{"compound": "hexagonal PtSb(10-10) with a monoclinic TaS3(10-2) overlayer", "method": "r2SCAN+rVV10", "work per unit area to separate the interface into two free surfaces [J m⁻²]": 0.229, "shortest nearest-neighbor distance across the interface [Å]": 2.52, "contact potential difference [eV]": 0.626}
{"compound": "cubic TiN(100) with a hexagonal LaZn5(10-10) overlayer", "method": "r2SCAN+rVV10", "work per unit area to separate the interface into two free surfaces [J m⁻²]": 1.57, "shortest nearest-neighbor distance across the interface [Å]": 1.93, "contact potential difference [eV]": 1.13}
{"compound": "C2/c VS4(010) on C2/m Zn2V2O7(110)", "method": "r2SCAN+rVV10 with HSE06 band edges", "hole barrier from VS4 into Zn2V2O7 [eV]": 2.61, "electron barrier from Zn2V2O7 into VS4 [eV]": 0.720}
{"compound": "2D heterostructure SnSe2/Cu2WS4", "method": "r2SCAN+rVV10 with HSE06 band edges", "electron barrier from Cu2WS4 into SnSe2 [eV]": -1.16}
{"compound": "I41/a SrWO4(001) on P-3m1 Rb2PtC2(10-10)", "method": "r2SCAN+rVV10", "work per unit area to separate the interface into two free surfaces [J m⁻²]": 0.227, "shortest nearest-neighbor distance across the interface [Å]": 3.05, "interface dipole Δ [eV]": 0.654}
{"compound": "cubic CsHgF3(100) contacted by cubic Pt(100)", "method": "r2SCAN+rVV10 with HSE06 band edges", "remark": "this method failed a lab check: a barrier's change between two metals on one substrate", "n-SBH [eV]": 0.797, "p-SBH [eV]": 1.53}
{"compound": "hexagonal MoS2(0001) with a monoclinic NbSb2(10-1) overlayer", "method": "r2SCAN+rVV10", "shortest nearest-neighbor distance across the interface [Å]": 3.26, "interface dipole Δ [eV]": -0.198}
{"compound": "interface of β-Al0.25In0.25Ga1.5O3 with β-Al0.5In0.25Ga1.25O3, strained to β-Al0.25In0.25Ga1.5O3 (001)", "method": "a dielectric-dependent hybrid + SOC", "remark": "this method failed a lab check: barrier for holes", "hole barrier from β-Al0.25In0.25Ga1.5O3 into β-Al0.5In0.25Ga1.25O3 [eV]": -0.0648}
{"compound": "Fm-3m Co2MnSi(110) on Pm-3m NdCd(110)", "method": "r2SCAN+rVV10", "work per unit area to separate the interface into two free surfaces [J m⁻²]": 2.58, "shortest nearest-neighbor distance across the interface [Å]": 2.65, "contact potential difference [eV]": 1.18}
{"compound": "Pm-3m YPt3(100) on Pm-3m BaZrO3(100)", "method": "r2SCAN+rVV10", "shortest nearest-neighbor distance across the interface [Å]": 2.62, "interface dipole Δ [eV]": 0.931}
{"compound": "Au(111) in contact with SnO2(100)", "method": "r2SCAN+rVV10", "remark": "this method failed a lab check: a work of adhesion's change between two substrates", "reversible work per unit area to separate the interface into two free surfaces [J m⁻²]": 0.760, "work of adhesion Wad (at most 2γ_metal) [J m⁻²]": 0.761, "contact angle θ [deg]": 112}
{"compound": "cubic Cu(110) with a cubic Nb3Al2C(110) overlayer, lattice match 2", "method": "r2SCAN+rVV10", "work per unit area to separate the interface into two free surfaces [J m⁻²]": 3.54, "shortest nearest-neighbor distance across the interface [Å]": 2.28, "contact potential difference [eV]": -0.539}